Calculated properties

According to r²SCAN+rVV10, N-doped tetragonal (P42/nmc) ZrO₂ with N on 3.12% of anion sites and charge-compensating O vacancies on 1.56% of O sites (fully relaxed Zr₃₂O₆₁N₂ supercell) (remark: not checked against measurements) has a mean optical permittivity of 5.22. At the r²SCAN level, P42/nmc tetragonal ZrO₂ containing 6.25% titanium on the metal sites (lattice-matched to the polar phase's (001) plane under -1% biaxial strain, own minimum-energy orientation, cation disorder from a single Zr₃₀Ti₂O₆₄ SQS) (remark: not checked against measurements) shows a mean optical permittivity of 5.13.